DFT results

Ti2Ge (space group I4/mcm) by r2SCAN => theoretical density 5.77 g cm⁻³, energy above the convex hull of competing phases 60 meV/atom, energy of cohesion 5.03 eV atom⁻¹, density of states at the Fermi level 0.43 per eV per atom
Fe6CoGe (space group R-3m) by r2SCAN => theoretical density 8.20 g cm⁻³, energy above the convex hull of competing phases 20 meV/atom, energy of cohesion 4.66 eV atom⁻¹, density of states at the Fermi level 0.54 per eV per atom
beta-AgGaO2 by r2SCAN => theoretical density 6.39 g cm⁻³, energy above the convex hull of competing phases 89 meV/atom, energy of cohesion 4.18 eV atom⁻¹
Zr3Te2 (space group I4/mmm) by r2SCAN+rVV10 => theoretical density 6.86 g cm⁻³, energy above the convex hull of competing phases 43 meV/atom, energy of cohesion 5.44 eV atom⁻¹, density of states at the Fermi level 0.37 per eV per atom
Y4Zr3O12 (space group P-1) by r2SCAN => theoretical density 5.41 g cm⁻³, energy above the convex hull of competing phases -13 meV/atom, energy of cohesion 7.39 eV atom⁻¹
LiCaLaH6 (space group P3) by r2SCAN => theoretical density 3.15 g cm⁻³, energy above the convex hull of competing phases 38 meV/atom, energy of cohesion 3.00 eV atom⁻¹
NiIn5 (space group Pmma) by r2SCAN => theoretical density 7.87 g cm⁻³, energy of cohesion 2.84 eV atom⁻¹, density of states at the Fermi level 0.36 per eV per atom
PbMn2F6 (space group P-31m) by r2SCAN => theoretical density 5.15 g cm⁻³, energy above the convex hull of competing phases 26 meV/atom, energy of cohesion 4.37 eV atom⁻¹